Simulation summary

When the reaction H2(g) + Cl* → H* + HCl(g) (exchange with a surface group; the two bonds swap partners) at a surface Si atom on Cl-covered Si(001)-2×1 (2.36 nm² cell) is calculated with ωB97M-V//r2SCAN+rVV10 (remark: not checked against measurements), the reactant adsorption energy (negative if bound) is -0.04 eV, the reaction energy from separated reactants to separated products is 0.73 eV, the reaction energy to the adsorbed product state, referenced to the separated reactants, before desorption is 0.60 eV and the desorption energy of the gas-phase product is 0.13 eV. When the etch step (*O)3Si(OH) + H2O(g) → (*O)2Si(OH)2 + *OH (H2O breaking the Si-O back bond) on amorphous SiO$_2$ slab with an areal density of 4.1 OH per nm² (Si site with initial Si–O bond lengths of 1.60, 1.63, 1.64 and 1.64 Å, cell area 1.45 nm²) is calculated with ωB97M-V//r2SCAN+rVV10 with a CCSD(T) cluster correction (remark: not checked against measurements; one patch of a glass that a learned potential made; one site of one small amorphous model; the surface is metastable, as it has a lower form), the reactant adsorption energy before reaction (negative means binding) is -0.57 eV and the ΔE$_{rxn}$ (separated reactants → product) is -0.85 eV. We ran HSE06-D3(BJ)//r2SCAN+rVV10 with a CCSD(T) cluster correction on the etch step (*Ge)(*GeH)2GeH + HBr(g) → (*Ge)(*GeH)2GeBr + H2(g) (HBr replacing H) on slab of Ge(110) whose top-layer atoms are each capped with one H (lateral cell size: 1.36 nm²) (remark: not checked against measurements) and found that its E$_{ads}$ of the reactant (negative if bound) is -0.16 eV, its reaction energy from separated reactants to separated products is -0.86 eV and its E(adsorbed products) − E(separated reactants) is -0.27 eV. We ran HSE06-D3(BJ)//r2SCAN+rVV10 on the etch step (*N)2SiF2 + CH2F2(g) → (*N)SiF3 + *N(CH2F) (CH2F2 breaking the Si-N back bond; once the site has reacted with 1 HF; the site also has a dative bond to *NH2) on β-Si$_3$N$_4$(0001) surface with 6.0 NH$_2$ and 6.0 NH groups per nm² (in-plane supercell area: 1.50 nm2) (remark: not checked against measurements) and found that its reactant adsorption energy before reaction (negative means binding) is -0.35 eV and its ΔE$_{rxn}$ (separated reactants → product) is 0.05 eV. When the etch step Cl2(g) → Cl (on a further Ge) + Cl (on a further Si), with the surface's Ge-Si parted (the first reaction of Cl2 near the Ge-Si dimer bond of (*Si)2(*SiH)GeH) on (100)-(2×1) Si$_{0.5}$Ge$_{0.5}$ with one H on each dimer atom (1.22 nm² cell, Ge site starting with one 1.54 Å bond to H and 2.40, 2.41 and 2.44 Å bonds to Si) is calculated with rev-vdW-DF2//r2SCAN+rVV10 (remark: not checked against measurements; one random arrangement of the alloy), the reactant adsorption energy before reaction (negative means binding) is -0.27 eV and the ΔE$_{rxn}$ (separated reactants → product) is -3.00 eV. We ran HSE06-D3(BJ)//r2SCAN+rVV10 on the reaction (O)2Zr(C5H5)(NMe2)* + H2O → (O)2Zr(C5H5)(OH)* + HNMe2 (co-reactant's ligand exchange; following O-H* + ZrCp(NMe2)3 → O-Zr(C5H5)(NMe2)2* + HNMe2 and then O-H* + O-Zr(C5H5)(NMe2)2* → (O)2Zr(C5H5)(NMe2)* + HNMe2; the grafted Zr is bonded to three O of the surface) on hydroxylated monoclinic ZrO$_2$(-111) with 4.5×10¹⁴ cm⁻² bridging OH groups (1.33 nm² simulation cell) (remark: not checked against measurements) and found that its reactant adsorption energy (negative if bound) is -1.16 eV, its reaction energy from separated reactants to separated products is -0.35 eV, its reaction energy ΔE, separated reactants → separated products, at the most favorable site found is -0.57 eV, its reaction energy to the adsorbed product state, referenced to the separated reactants, before desorption is -1.73 eV and its desorption energy of the gas-phase product is 1.37 eV. We ran r2SCAN+rVV10 on the reaction SiCl2(g) + CH3* → CH2(SiHCl2)* (insertion in a surface bond) at a surface C atom at a step's edge on otherwise H-terminated 4H-SiC(0001) with bilayer steps (co-adsorbed H on an adjacent C, slab supercell with 2.62 nm² surface area per side) (remark: not checked against measurements) and found that its reactant adsorption energy (negative if bound) is -0.51 eV and its reaction energy ΔE, separated reactants → product is -1.62 eV. When the etch step CH3F(g) → CH3 (on 1 O) + F (on 1 Hf) (CH3F breaking its C-F bond) on bare monoclinic HfO2(-111) (1.31 nm² cell) is calculated with RPBE//r2SCAN+rVV10 (remark: not checked against measurements), the reactant adsorption energy before reaction (negative means binding) is -0.12 eV and the ΔE$_{rxn}$ (separated reactants → product) is -1.29 eV. We ran rev-vdW-DF2//r2SCAN+rVV10 on the reaction AlCl3(g) + H* → AlCl2* + HCl(g) (exchange with a surface group; the molecule's Cl atom bonds to the surface group's H atom, and the rest of the molecule stays on the surface) at a surface Al atom on AlN(0001) surface with hydrogen adatoms (H adatoms at 0.75 per surface atom, 1.00 nm² cell) (remark: not checked against measurements) and found that its reactant adsorption energy (negative if bound) is -2.79 eV, its reaction energy from separated reactants to separated products is -0.39 eV, its reaction energy to the adsorbed product state, referenced to the separated reactants, before desorption is -0.69 eV and its desorption energy of the gas-phase product is 0.29 eV.